Calculated properties

CaSrCl4 (space group P4/mmm, no. 123), superlattice with a 1 + 1 repeat; GGA-PBEsol (remark: doubtful); electron effective mass 0.70 m_e
CdNb2O6 (cadmium metaniobate) (space group C2/m, no. 12); AM05+U (remark: doubtful); electron effective mass 1.67 m_e
IrTeBr (space group P3m1, no. 156); r²SCAN+rVV10; electron effective mass 1.04 m_e
SnCrO4 (space group P213, no. 198); r²SCAN+rVV10; electron effective mass 5.22 m_e
LuCuOTe (space group P4/nmm); GGA-PBEsol; electron effective mass 0.95 m_e
TiAgNaRb2Se4 (space group C222, no. 21); LDA; electron effective mass 1.09 m_e
K2TeBr4I2 (space group I4/m, no. 87); mTASK; electron effective mass 0.88 m_e
HgCaSe2 (space group R-3m, no. 166); GGA-PBEsol; electron effective mass 0.09 m_e